Simulation summary

DFT-HSE06 predicts that Al3Co4Si4 (I-43m, no. 217) (remark: doubtful: it includes the strain energy of another functional's geometry) has a formation energy of 0.0 eV per atom. mBEEF gives Rb5BrI4 (I4/mmm) an electron effective mass of 0.41 electron masses. DFT-PBEsol gives NaCl-type indium arsenide (ε_biax = -2% in the (001) plane) a lowest optical phonon at the zone centre (negative if imaginary) of 101.5 cm⁻¹. DFT-r2SCAN gives In4B2N4AsP (Cm, no. 8) (keeping the Ga4B2N4AsP lattice) a mean distance to the nearest neighbour of 1.750 Å and a mean distance from the In site to its 3 nearest neighbours of 2.051 Å. DFT-HSE06 gives Hf2Ag (I4/mmm, no. 139) (keeping the Ti2Ag lattice) a computed band gap of 0.0 eV. PET-MAD-S 1.6+D3(BJ) (machine-learned potential) predicts that Hg4SeTe3 (Pmm2) (remark: without LO-TO splitting) has a highest zone-center phonon of 159 cm⁻¹. DFT-PBEsol predicts that Sc6RuP2 (P-62m, no. 189) has a volume of 19 Å³ per atom. MACE-MPA-0+D3(BJ) (machine-learned potential) gives InBiS3 (Cmc2_1, no. 36) a volume of 25 Å³ per atom.